Crystal & System & Method & Remark & ΔE$_{elec}$ (doublet − quartet) [eV] \\
\hline
gaseous MoBr2(CO)⁻ & quartet, anion of: dibromo(carbonyl)molybdenum & r2SCAN-D4//ωB97X-D3(BJ) & the doublet is spin-contaminated, so the true gap may differ much & 0.22 \\
gaseous Co(tmeda) & name: (tetramethylethylenediamine)cobalt & B2GP-PLYP-D3(BJ)//ωB97X-D3(BJ) & the doublet is spin-contaminated, so the true gap may differ much; a ground state's spin is unsure; an electronic state is unsure & -0.25 \\
gaseous WBr4⁻ & quartet, anion of: tungsten tetrabromide & PBE0-D3(BJ)//ωB97X-D3(BJ) & the doublet is spin-contaminated, so the true gap may differ much & 0.42 \\
gaseous Mo(CO)(N2)⁻ & quartet, anion of: carbonyl(dinitrogen)molybdenum & PBE0-D3(BJ)//ωB97X-D3(BJ) & the doublet is spin-contaminated, so the true gap may differ much; a ground state's spin is unsure & 0.43 \\
gaseous VO(NH2)⁻ & quartet, anion of: amidooxovanadium & ωB97M-V//ωB97X-D3(BJ) & the doublet is spin-contaminated, so the true gap may differ much & 0.33 \\
gaseous TiCl(NH3) & name: amminechlorotitanium & ωB97M-V//ωB97X-D3(BJ) & a ground state's spin is unsure & 0.01 \\
gaseous ReO(NMe2)⁺ & quartet, cation of: (dimethylamido)oxorhenium & ωB97M-V//ωB97X-D3(BJ) & the doublet is spin-contaminated, so the true gap may differ much & 0.33 \\
gaseous IrCl4 & name: iridium tetrachloride & r2SCAN-D4//ωB97X-D3(BJ) & - & 0.40 \\
gaseous NiO⁻ & quartet, anion of: nickel monoxide & PBE0-D3(BJ)//ωB97X-D3(BJ) & the doublet is spin-contaminated, so the true gap may differ much; a ground state's spin is unsure & 0.19 \\
gaseous WF2Cl & name: chlorodifluorotungsten & ωB97M-V//ωB97X-D3(BJ) & the doublet is spin-contaminated, so the true gap may differ much & 0.16 \\
gaseous W(O)H & name: hydridooxotungsten & PBE0-D3(BJ)//ωB97X-D3(BJ) & the doublet is spin-contaminated, so the true gap may differ much & 0.39 \\
gaseous PdOBr & name: bromooxopalladium & r2SCAN-D4//ωB97X-D3(BJ) & the doublet is spin-contaminated, so the true gap may differ much & 0.23 \\
gaseous TiCpCl⁻ & quartet, anion of: chloro(cyclopentadienyl)titanium & PBE0-D3(BJ)//ωB97X-D3(BJ) & the doublet is spin-contaminated, so the true gap may differ much; a ground state's spin is unsure & 0.34 \\
gaseous Fe(PF3)⁻ & quartet, anion of: (trifluorophosphine)iron & ωB97M-V//ωB97X-D3(BJ) & the doublet is spin-contaminated, so the true gap may differ much & 0.46 \\
gaseous Mo(OMe)3 & name: trimethoxomolybdenum & ωB97M-V//ωB97X-D3(BJ) & - & 0.37 \\
gaseous ReOCl⁺ & quartet, cation of: chlorooxorhenium & r2SCAN-D4//ωB97X-D3(BJ) & the doublet is spin-contaminated, so the true gap may differ much & 0.39 \\
gaseous MoFCl⁺ & quartet, cation of: chlorofluoromolybdenum & B2GP-PLYP-D3(BJ)//ωB97X-D3(BJ) & the doublet is spin-contaminated, so the true gap may differ much & 0.51 \\
gaseous IrI⁺ & quartet, cation of: iridium monoiodide & r2SCAN-D4//ωB97X-D3(BJ) & the doublet is spin-contaminated, so the true gap may differ much; the ion may have a lower form & 0.52 \\
gaseous PtO⁺ & quartet, cation of: platinum monoxide & r2SCAN-D4//ωB97X-D3(BJ) & the doublet is spin-contaminated, so the true gap may differ much & 0.15 \\
gaseous RuMeF3⁻ & quartet, anion of: trifluoro(methyl)ruthenium & ωB97M-V//ωB97X-D3(BJ) & - & 0.45 \\
gaseous VO(OiPr)⁻ & quartet, anion of: isopropoxooxovanadium & PBE0-D3(BJ)//ωB97X-D3(BJ) & the doublet is spin-contaminated, so the true gap may differ much & 0.47 \\
gaseous CoBr(CO)2⁺ & quartet, cation of: bromodicarbonylcobalt & r2SCAN-D4//ωB97X-D3(BJ) & - & 0.02 \\
gaseous Mo(EtCp)(NO)⁻ & quartet, anion of: (ethylcyclopentadienyl)(nitrosyl)molybdenum & B2GP-PLYP-D3(BJ)//ωB97X-D3(BJ) & the doublet is spin-contaminated, so the true gap may differ much; spin-contaminated & 0.27 \\
gaseous CoO2 & name: cobalt dioxide & B2GP-PLYP-D3(BJ)//ωB97X-D3(BJ) & the doublet is spin-contaminated, so the true gap may differ much; a ground state's spin is unsure & 1.04 \\
gaseous TaEt⁻ & quartet, anion of: ethyltantalum & PBE0-D3(BJ)//ωB97X-D3(BJ) & the doublet is spin-contaminated, so the true gap may differ much & 0.48 \\
gaseous MoCp(allyl)⁺ & quartet, cation of: (allyl)(cyclopentadienyl)molybdenum & r2SCAN-D4//ωB97X-D3(BJ) & a ground state's spin is unsure & 0.02 \\
gaseous Mo(NMe2)2⁺ & quartet, cation of: bis(dimethylamido)molybdenum & ωB97M-V//ωB97X-D3(BJ) & the doublet is spin-contaminated, so the true gap may differ much & 0.51 \\
gaseous Co(NMe2)⁻ & quartet, anion of: (dimethylamido)cobalt & ωB97M-V//ωB97X-D3(BJ) & the doublet is spin-contaminated, so the true gap may differ much & 0.47 \\
gaseous Nb(NtBu)H⁻ & quartet, anion of: (tert-butylimido)hydridoniobium & ωB97M-V//ωB97X-D3(BJ) & the doublet is spin-contaminated, so the true gap may differ much; a ground state's spin is unsure & 0.05 \\
gaseous WHCl2 & name: dichlorohydridotungsten & r2SCAN-D4//ωB97X-D3(BJ) & the doublet is spin-contaminated, so the true gap may differ much & 0.41 \\
gaseous NbF⁺ & quartet, cation of: niobium monofluoride & r2SCAN-D4//ωB97X-D3(BJ) & the doublet is spin-contaminated, so the true gap may differ much & 0.55 \\
gaseous ZrBr & name: zirconium monobromide & r2SCAN-D4//ωB97X-D3(BJ) & the doublet is spin-contaminated, so the true gap may differ much; a ground state's spin is unsure & 0.25 \\